Calculations on the recoil ejection of H from the surface of H-terminated Si(100)-(2×1) (one H per dimer atom) after addition of 5.1 HCl per nm² (H coordinated to 1 Si of the surface and sitting 1.55 Å below the top atom, one run after a 4.123 eV kick straight out along the normal, lateral cell area 1.18 nm², 0 K) with r²SCAN molecular dynamics yield a kinetic energy of the H along the normal (at 1.98 fs) of 3.35 eV, a kinetic energy of the H along the normal (at 4.31 fs) of 1.93 eV, a kinetic energy of the H along the normal (at 7.44 fs) of 0.79 eV, a kinetic energy of the H along the normal (at 12.57 fs) of 0.25 eV, a kinetic energy of the H along the normal (at 25.32 fs) of 0.02 eV and a kinetic energy of the H along the normal (at 62.42 fs) of 0.01 eV.